First-principles data

With r2SCAN+D3(BJ), we obtain for trigonal GeBiTe3 (P-31m) a heat of formation of -0.2 eV atom⁻¹. With MACE-MPA-0 (machine-learned potential), we obtain for trigonal YbMn2Sb2 (P-3m1) (remark: not the ground state) a heat of formation of -0.2 eV atom⁻¹. Calculations on tetragonal LaPtGe3 (I4mm) with r2SCAN yield a heat of formation of -0.8 eV atom⁻¹. With r2SCAN, we obtain for monoclinic AgRhCu3 (P2/m) a heat of formation of 0.2 eV atom⁻¹. With r2SCAN+rVV10, we obtain for trigonal CoPtW2P4 (P-3m1) a heat of formation of -0.4 eV atom⁻¹. With HSE06, we obtain for tetragonal Mo4Cu (I4/m) (remark: doubtful: it includes the strain energy of another functional's geometry) a heat of formation of 0.3 eV atom⁻¹. Calculations on orthorhombic TaZrMo2P4 (Amm2) with PET-OMat-S (machine-learned potential) yield a heat of formation of -0.8 eV atom⁻¹. With MS-B86bl, we obtain for Nb2MnVPt4 (Cmmm) (remark: doubtful: it includes the strain energy of another functional's geometry) a heat of formation of -0.7 eV atom⁻¹. Calculations on monoclinic CsVTe2 (C2/c) with PET-OMat-S (machine-learned potential) yield a heat of formation of -0.6 eV atom⁻¹. With PBEsol, we obtain for orthorhombic LiAgSe (Cmme) a heat of formation of -0.6 eV atom⁻¹. With SG4, we obtain for rhombohedral ordered In0.75Ga0.25Te (R3m) (remark: doubtful: it includes the strain energy of another functional's geometry) a heat of formation of -0.2 eV atom⁻¹. With PET-MAD-S 1.6 (machine-learned potential), we obtain for BaSr5SPo3Te2 (Cm) a heat of formation of -2.0 eV atom⁻¹.